* HgMg4S5 in I-4: r2SCAN electron effective mass m* 0.32 m₀
* Cd3HgS3Se in Amm2: r2SCAN electron effective mass m* 0.09 m₀
* Cu2BiAlSe4 in I-42m: PBEsol (remark: doubtful: the gap is so narrow that the bands may be inverted) electron effective mass m* 0.67 m₀
* CaC$_{2}$ in No. 139, (110)-plane biaxial strain: -1.2%: GLLB-SC (remark: doubtful) electron effective mass m* 0.46 m₀